- NaAuC2 (sodium gold carbide) in P4/mmm, tetragonal, (110)-oriented surface, 5.3 Å thick film: HSE06+BSE binding energy of the first direct exciton 1.450 eV, EX (lowest bright state) 2.300 eV
- Ca3WO6 in R-3: HSE06+BSE binding energy of the first direct exciton 1.456 eV, EX (lowest bright state) 4.053 eV, real part of the complex refractive index at 589 nm with excitonic effects 2.064